Computed values

r2SCAN+rVV10 predicts that C10H18Al2N2O12 [C2, no. 5] has a valence-band separation E_v1 − E_v2 of 0.00 eV.
r2SCAN+rVV10 gives KLiPa2S6 [R3, no. 146] a valence-band separation E_v1 − E_v2 of 0.00 eV.
r²SCAN gives polonium(IV) fluoride [I41/amd, no. 141] a valence-band separation E_v1 − E_v2 of 0.47 eV.
r²SCAN predicts that Li3Rh2IrO6 [C2/m] has a valence-band separation E_v1 − E_v2 of 0.08 eV.
r2SCAN+rVV10 gives K4CuAgAs2 [C2/m] a valence-band separation E_v1 − E_v2 of 0.23 eV.
r2SCAN+rVV10 gives C16H12N6O6 [P21/c, no. 14] a valence-band separation E_v1 − E_v2 of 0.00 eV.
r2SCAN+rVV10 gives CdH2SeBr2 [Cmc21] a valence-band separation E_v1 − E_v2 of 0.03 eV.
r2SCAN+rVV10 predicts that Ca(SH)I [P63mc, no. 186] has a valence-band separation E_v1 − E_v2 of 0.00 eV.